Calculated properties

crystal & space group & system & functional & remark & result \\
\hline
TiGa$_7$ intermetallic & Fm-3m, No. 225 & - & DFT (PBEsol) & - & lowest zone-center optical phonon frequency (negative if imaginary) 20.90 cm-1 \\
Ga$_2$AlP$_3$ (gallium aluminum phosphide) & F222, No. 22 & - & DFT (PBEsol) & - & cell volume per atom 16.0 A^3/atom \\
Y$_2$Hf$_2$Co$_3$ intermetallic & R-3m, No. 166 & - & SevenNet-0 (machine-learned potential) & doubtful: it relaxed to a cell whose proportions differ from the given one's by over 8%; without LO-TO splitting & top zone-centre optical mode 182 cm-1 \\
perfluoroethylene & P2$_1$/c, No. 14 & at 2 GPa & rev-vdW-DF2 & - & cell volume per atom 11.1 A^3/atom \\